DFT results

Formula, Space group, System, Theory, Remark, ΔE_f [eV atom⁻¹]
triclinic Li₂CaMgBr₄Cl₂, "P1, triclinic", -, r²SCAN+D3(BJ), doubtful: it includes the strain energy of another functional's geometry, -2.15
cubic Co₄SnGe₇, "P-43m, cubic", -, GGA-PBEsol, -, -0.17
monoclinic Rb₂PbZn₂S₄, "C2/m, monoclinic", -, DFT-LDA, doubtful: it includes the strain energy of another functional's geometry, -0.95
cubic antiperovskite Mn₃CuN, -, -, r²SCAN, not the ground state, -0.34
trigonal AgAuAl₂O₄, "P-3m1, trigonal", 2 + 2 superlattice, r²SCAN, -, -2.18
orthorhombic VMnIrNi, "Pmmm, orthorhombic", -, optB88-vdW, doubtful: it includes the strain energy of another functional's geometry, -0.32
tetragonal Rb₂GeF₂Cl₄, "I4/mmm, tetragonal", -, GGA-PBEsol, -, -1.89
orthorhombic Ba₂Ag₂Al, "Immm, orthorhombic", -, r²SCAN, -, -0.25